DFT results

| Compound | Space group | Functional | Calculated bandgap energy [eV] |
|---|---|---|---|
| AuV4C3 | No. 194 | r2SCAN | 0.0 |